Computed values

PBEsol predicts that magnesium dioxide (Pa-3) (-1.5% (001) biaxial strain) has a static dielectric constant ε0 of 6.3. PBEsol gives Rb3KO2 (P-4m2) an E_form of -1.01 eV/atom. RPA@r²SCAN gives ScAuS2 (R-3m) an E_form of -1.40 eV/atom. r²SCAN predicts that SrSi2 (P63mc) (on the lattice of BaSi2) (remark: doubtful: two programs disagree under PBEsol) has a free-carrier plasma energy averaged over all directions of 1.702 eV and a basal-plane Drude plasma energy ħω_p of 1.600 eV.